Computed values

C12H18Br2N2O2 (P-1) was studied in r2SCAN+rVV10, where its calculated band gap equals 1.94 eV.

Within HSE06, LaInO3 (P21/m) is found to have a calculated band gap of 3.82 eV.

Mg14ZnSb (P-6m2) was studied in r2SCAN, where its calculated band gap equals 0.00 eV.

Hf5P2Te4 (R-3m) was studied in HSE06, where its calculated band gap equals 0.00 eV.

Sc6Ge2Te3S (C2/m) was studied in HSE06, where its calculated band gap equals 0.00 eV.

Within r2SCAN, Rh2YCa (P4/mmm) is found to have a calculated band gap of 0.00 eV.

Within HSE06, YSmK2S4 (P2/m) (remark: 4f levels left out) is found to have a calculated band gap of 3.20 eV.

Ce2LaCs3Te6 (C2/m) was studied in r2SCAN+rVV10, where its calculated band gap equals 1.07 eV.